DFT results

We ran GGA-PBEsol on In2Cu2BiSb [P-4m2] and found that its energy relative to the composition-weighted average of InCuSb and InCuBi in their F-43m forms is -0.684 meV per atom.